Computed values

Q: What does r²SCAN give for silicon on the aluminum sublattice at the Sb-core 30° Shockley partial dislocation in Al1 Sb1 (F-43m) (Burgers vector 1/6⟨112⟩, line along ⟨110⟩, glide plane (111), core structure: glide set, with its core atoms paired along the line, one defect per 17.5 Å of line) (remark: this method missed its lab check in Si; the core shifts or is rebuilt, so it depends on the defects' spacing)?
A: The defect–dislocation binding energy for q = 0, positive for attraction is 0.56 eV.

Task: estimate the r²SCAN result for interstitial H at the core of the 90° Shockley partial dislocation with Sb core atoms in Ga1 Sb1 (F-43m) (Burgers vector 1/6⟨112⟩, line along ⟨110⟩, glide plane (111), core structure: glide set, with the double-period reconstruction, one defect per 17.3 Å of line) (remark: this method missed its lab check in Si; includes the potential of a charged line, which depends on the cell).
Answer: binding energy to the dislocation (positive = attractive) at a Fermi level 0.07 eV above the VBM 0.72 eV and binding energy to the dislocation (positive = attractive) at a Fermi level 0.35 eV above the VBM 1.42 eV

Task: estimate the r²SCAN result for Si on Ga's site at the P core of the perfect 60° dislocation in GaP (F-43m) (Burgers vector 1/2⟨110⟩, line along ⟨110⟩, glide plane (111), core structure: glide set, with a 5/7 ring and a single period, one defect per 15.4 Å of line) (remark: this method missed its lab check in Si; includes the potential of a charged line, which depends on the cell).
Answer: binding energy to the dislocation (positive = attractive) at a Fermi level 0.38 eV above the VBM 0.60 eV and binding energy to the dislocation (positive = attractive) at a Fermi level 1.11 eV above the VBM 0.60 eV

Q: What does RPBE on PBEsol geometries give for Sb_Nb at the 1/2⟨111⟩ screw dislocation in Nb (Im-3m) (Burgers vector b = 1/2⟨111⟩, ξ = ⟨111⟩, linear defect density of 1 per 8.5 Å) (remark: the same calculation in r2SCAN missed its lab check in other metals; only the best place tried, as it's hardly bound or is repelled)?
A: The binding energy to the dislocation (positive = attractive) is 0.04 eV.

Q: What does r²SCAN give for F interstitial at a threading edge dislocation in Ga1 N1 (P6_3mc) (Burgers vector 1/3⟨11-20⟩, line along [0001], glide plane (1-100), core structure: 8 ring, one defect per 10.4 Å of line) (remark: this method missed its lab check in Si; the clean core has a lower form, which was corrected for; the core shifts or is rebuilt, so it depends on the defects' spacing)?
A: The binding energy to the dislocation (positive = attractive) at a Fermi level 0.5 eV above the VBM is 4.15 eV and the binding energy to the dislocation (positive = attractive) at a Fermi level 2.03 eV above the VBM is 3.83 eV.

Q: What does r²SCAN give for Mn on Al's site at the As core of the perfect 60° dislocation in Al1 As1 (F-43m) (Burgers vector 1/2⟨110⟩, line along ⟨110⟩, glide plane (111), core structure: glide set, with a 5/7 ring and a single period, one defect per 16.1 Å of line) (remark: this method missed its lab check in Si)?
A: The defect–dislocation binding energy for q = 0, positive for attraction is 0.91 eV.

Task: estimate the r²SCAN result for Fe substituting for Si at the C core of the Lomer edge dislocation in C1 Si1 (F-43m) (Burgers vector 1/2⟨110⟩, line along ⟨110⟩, glide plane (001), core structure: 5/7 ring, one defect per 12.3 Å of line) (remark: this method missed its lab check in Si; the crystal between the cell's cores is strongly sheared).
Answer: defect–dislocation binding energy for q = -1, positive for attraction 1.41 eV, defect–dislocation binding energy for q = +1, positive for attraction 1.08 eV and defect–dislocation binding energy for q = 0, positive for attraction 1.04 eV

Q: What does r²SCAN give for substitutional S on the Si site at a perfect screw dislocation in Si (Fd-3m) (Burgers vector 1/2⟨110⟩, line along ⟨110⟩, core structure: glide set, reconstructed with a double period, one defect per 15.4 Å of line) (remark: this method missed its lab check; the clean core has a lower form, which was corrected for)?
A: The binding energy to the dislocation (positive = attractive) for a mid-gap Fermi level, charge state 0 at the core and +1 in the bulk is 1.36 eV, the defect–dislocation binding energy for q = +1, positive for attraction is 1.22 eV and the defect–dislocation binding energy for q = 0, positive for attraction is 1.56 eV.